Simulation summary

r2SCAN ΔSCF on r2SCAN+rVV10 geometries predicts that a Ta atom (in Cl3HOTa; bonded to O and 3 Cl, and to 2 O of the surface) of the adsorbed product of the step O-TaCl4* + H2O → O-TaCl3(OH)* + HCl (earlier: TaCl5 binds at O-H and loses Cl as HCl) on amorphous InGaZnO4 with 6.9 OH per nm² (coverage 0.86 per nm²) (remark: its lab check passed, but had no case like this; one small patch, and a learned potential made the glass; the surface is metastable, as it has a lower form; its calibration, in a metal, may not carry over; the product may have lower forms; less sure, as electrons probably drifted into a level that the hole pulls down; less sure for a transition metal in a compound) has a Ta 4f7/2 binding energy (referenced to the vacuum level of the adsorbate-free surface, calibrated to one measured line) of 31.78 eV.

scalar-relativistic LDA gives an isolated pair of neutral In and Ir atoms (lowest electronic state found, head-on collision, by centre-of-mass energy) (remark: not checked against measurements; lacks spin-orbit coupling, which matters here) a classical turning point at 1 eV of 1.901 Å, a classical turning point at 3 eV of 1.840 Å, a classical turning point at 10 eV of 1.694 Å, a classical turning point at 30 eV of 1.492 Å and a classical turning point at 100 eV of 1.235 Å.

r2SCAN predicts that an O atom (neighbours Ga at 1.87 Å (which has 3 O), Zn at 2.02 Å (4 O), In at 2.22 Å (5 O), In at 2.31 Å (6 O); 2.91 Å from the defect) at interstitial H (charge -1; as H on metal; nearest metals Ga at 1.5 Å, In at 2.3 Å, In at 2.9 Å, In at 3.1 Å and In at 3.3 Å) in a-In–Ga–Zn–O with cation ratio In:Ga:Zn = 2:1:1 (remark: not checked against measurements; a learned potential made the glass; usually not the lowest form at this charge; includes a lasting rearrangement of the glass; without the cell's charged background, about 0.2 eV higher per unit of positive charge; with the core hole its sign may differ) has an initial-state ΔBE(O 1s) vs. the O mean in the defect-free film of 0.59 eV and an initial-state O 1s core-level binding energy shift relative to the same atom in the defect-free structure of 0.62 eV.

HSE06 predicts that a S_{O} center in alpha-alumina (net spin 1 μB at charge +1 and 0 μB at charge 0) (remark: one charge is never the lowest (negative U)) has an ε(+/0) − Ev of 1.76 eV and an Ec − ε(+/0) of 6.35 eV.

optB88-vdW on rev-vdW-DF2 geometries predicts that an ordered monolayer of the sulfonic acid C4H10O3S (R-SO3H → RSO3* + ½ H2, R = butyl) on clean W(110) (3.54 molecules per nm², 1 per cell) (remark: this kind of calculation missed its lab check; such changes were mostly too negative; noisy by about 0.05 eV) has a work-function modification Δϕ due to the coating of -2.99 eV.

r2SCAN gives a P_{O} center in periclase (magnesium oxide) (net spin 2 μB at charge +1 and 1 μB at charge 0) (remark: the carrier changes its orbital on the way; from an extrapolated curve; such barriers missed their lab check, and real ones can be far lower) a classical electron trapping barrier from configuration-coordinate potential energy curves, defect charge +1 before capture of 2.47 eV and a classical hole capture barrier at charge 0 from the configuration coordinate diagram of 0.09 eV.

HSE06 on r2SCAN geometries gives Al on Si's site at the Frank partial of interstitial type in silicon in Fd-3m, no. 227 (Burgers vector 1/3⟨111⟩, line along ⟨110⟩, fault plane (111), core structure: 5/7 ring, with every atom fourfold, one defect per 15.4 Å of line) (remark: the same calculation in r2SCAN missed its lab check) an Eb to the dislocation (Eb > 0 attractive), EF − E_VBM = 0.19 eV of 1.18 eV and an Eb to the dislocation (Eb > 0 attractive), EF − E_VBM = 0.8 eV of 0.69 eV.

ωB97X-D3(BJ) predicts that gaseous SiHBrI⁺ (singlet, cation of: bromoiodosilyl radical) has a distance between Si and H of 1.467 Å, a distance between Si and Br of 2.105 Å, a distance between Si and I of 2.295 Å, a ∠Br–Si–H of 117 deg, a ∠Br–Si–I of 122 deg and a ∠H–Si–I of 121 deg.

HSE06 on r2SCAN+rVV10 geometries predicts that Ga-doped zinc-blende Al0.67Sc0.33N (25% of cations replaced) (stress-free, one quasi-random Al20Sc16Ga12N48 cell) (remark: not checked against measurements) has a VBM relative to wurtzite, aligned at the anions of -0.18 eV and a ΔEc relative to wurtzite (anion-aligned) of -0.56 eV.

CCSD(T)//ωB97X-D3(BJ) predicts that the gas-phase dissociative ionization e⁻ + Ru(C2H4)(CO)2 → Ru(C2H4)(CO)⁺ + CO + 2 e⁻ (remark: not checked against measurements) has a thermochemical onset at 0 K of 8.92 eV.

r2SCAN+rVV10 predicts that the ligand transfer O* + CCl4 → O-CCl3* + Cl*, which hands Cl to a top Hf atom (originally bonded to 6 O) on pristine monoclinic HfO2(-111) (1.31 nm² cell) (remark: not checked against measurements; a lower path may exist; the ligand ends on another atom; the saddle may be that of another motion) has a barrier height measured from the adsorbed state of 1.53 eV, a transition-state energy relative to the separated reactants of 0.67 eV, a reverse barrier of 3.99 eV and a highest overall barrier between any state and a later state on the energy profile of 1.53 eV.

r2SCAN predicts that the bcc Mo(110) / C2/m Al8Mo3(010) junction (listed from the bottom up, matched at 26:2 surface cells, strained by up to 1.5%, each crystal's close-packed rows turned from the last one's by 16°) (remark: an idealized interface) has an interfacial layer separation between the bottom Mo and the top Al8Mo3 of 2.28 Å, a shortest interfacial Mo–Al bond length, lower Mo to upper Al8Mo3 of 2.53 Å and a shortest Mo-Mo distance (between the lower Mo and the upper Al8Mo3) of 2.52 Å.

DD-RSH-CAM predicts that a Hf_{Ge} center in cristobalite-like germanium diselenide in I-42d, no. 122 (remark: spin-orbit coupling matters here, and is left out; less sure for a partly filled d or f shell) has an ε(0/2-) − Ev of 2.07 eV and an Ec − ε(0/2-) of 0.80 eV.

r2SCAN predicts that a Ga atom (bonded to 4 O; 3.37 Å from the defect) at an O vacancy (charge +2; the missing O was bonded to 2 In and 1 Ga; nearest metals Ga at 2.1 Å, In at 2.4 Å, In at 2.7 Å, Ga at 3.0 Å and Ga at 3.4 Å) in a-InGaO (In:Ga = 1:2) (remark: not checked against measurements; a learned potential made the glass; without the cell's charged background, about 0.2 eV higher per unit of positive charge; with the core hole its sign may differ) has an initial-state ΔBE(Ga 1s) vs. the Ga mean in the defect-free film of 0.54 eV and an initial-state Ga 1s core-level binding energy shift relative to the same atom in the defect-free structure of 0.28 eV.

RPBE + defect scattering theory gives a Cl_{i} center in ScAl2 in Fd-3m, no. 227 (remark: not checked against measurements) a residual resistivity increase per at.% of defects, dilute limit of 32.4 μΩ cm per at.%.

r2SCAN+rVV10 predicts that TiF4 adsorbed on Ru(0001), with a full layer of H in fcc hollows (coverage 0.99 per nm², intact) has a net Bader charge of the adsorbate of -0.05 e and an adsorbate-induced work function change of 0.04 eV.

optB88-vdW//rev-vdW-DF2 predicts that SiH2I2* dissociation to SiH2I* + I* at the (110) surface of molybdenum (remark: the same calculation in rev-vdW-DF2 missed its lab check; it probably has a faster way to split; no saddle, as the path falls straight to the products; a reactant or product has no intact minimum; further bonds break past the saddle) has an E_max of the proposed path vs. gas-phase reactant of -3.66 eV.

HSE06 gives a Mo_{Li} center in rhombohedral lithium niobate in R3c, no. 161 a r_min(Mo–O), charge state q = +2 of 2.09 Å, a displacement of Mo from the lattice site in charge state +2 of 0.16 Å, a r_min(Mo–O), charge state q = +1 of 2.10 Å, a displacement of Mo from the lattice site in charge state +1 of 0.34 Å, a r_min(Mo–O), charge state q = -1 of 2.13 Å and a displacement of Mo from the lattice site in charge state -1 of 0.41 Å.

LDA predicts that antipolar ZrO2 (orthorhombic, Pbca, No. 61) with cation-site occupancies of 6.25% La and 3.12% Ge and a compensating O-site vacancy fraction of 1.56% (stress-free, one quasi-random Zr29La2GeO63 cell) (remark: not checked against measurements) has a shortest edge length of the pseudo-cubic unit cell of 5.013 Å, an intermediate pseudo-cubic cell parameter of 5.064 Å and a longest pseudocubic lattice parameter of 5.216 Å.

scalar-relativistic r2SCAN predicts that a single gas-phase pair of neutral B and Mg atoms (lowest electronic state found, spin-unrestricted) has a N↑ − N↓ at 0.07 Å separation of 1, a N↑ − N↓ at 0.1 Å separation of 1, a N↑ − N↓ at 0.125 Å separation of 1, a N↑ − N↓ at 0.15 Å separation of 1, a N↑ − N↓ at 0.2 Å separation of 1 and a N↑ − N↓ at 0.25 Å separation of 3.

r2SCAN on r2SCAN+rVV10 geometries gives free-standing wz-ZnO(11-20) (bulk space group P6_3mc, thickness of 3 cation layers) (bare) (remark: not checked against measurements) a surface formation energy (mean of both faces) of 1.2 J m⁻², an energy relative to bulk wurtzite (P63mc) of 731.4 meV per cation and an absolute vacuum-level difference between the two surfaces of 0.00 eV.

HSE06 gives Ir on Si's site in Si2ON2 in Cmc21 (remark: spin-orbit coupling matters here, and is left out; less sure for a partly filled d or f shell; the host's gap may be too narrow) an ε(2-/3-) − Ev of 4.86 eV, an Ec − ε(2-/3-) of 1.73 eV, an ε(3-/4-) − Ev of 5.97 eV and an Ec − ε(3-/4-) of 0.63 eV.

PBE0-D3(BJ) gives the gas-phase reaction TaCl4(NHEt) → TaCl4(NH2) + C2H4 a magnitude of the imaginary frequency at the transition state of 976 1/cm, a dTS(C-H), breaking bond of 1.237 Å, a dTS(N-C), breaking bond of 2.407 Å and an interatomic distance between nitrogen and hydrogen in the transition state, for the bond that forms of 1.783 Å.

r2SCAN predicts that a free-standing 0.81 nm thick (111) film of rhodium silicide in P213, no. 198 (12 atomic layers, unlike faces with the top one Rh-terminated and cut 0.81 Å above the next Si layer, 300 K, current along [1-21]) (remark: not checked against measurements; very sensitive to the Fermi level) has a ballistic electrical conductance per unit width with a rigid -0.2 eV shift of the Fermi level of 2.65 G₀/nm, a ballistic electrical conductance per unit width with a rigid -0.1 eV shift of the Fermi level of 3.79 G₀/nm, a ballistic electrical conductance per unit width with a rigid +0.1 eV shift of the Fermi level of 1.30 G₀/nm and a ballistic electrical conductance per unit width with a rigid +0.2 eV shift of the Fermi level of 0.0770 G₀/nm.